DFT results

Ba2Hf3O12Sr2Zr (P4mm) / LDA (remark: doubtful: it includes the strain energy of another functional's geometry) / energy of mixing from BaSrHf2O6 and BaSrZr2O6 in the P4/mmm structure 0.134 meV/atom
Ba2HfO12Sr2Zr3 (P4mm) / MACE-MPA-0+D3(BJ) (machine-learned potential) (remark: doubtful: the cell and its end members may not have kept one structure) / energy of mixing from BaSrHf2O6 and BaSrZr2O6 in the P4/mmm structure 0.763 meV/atom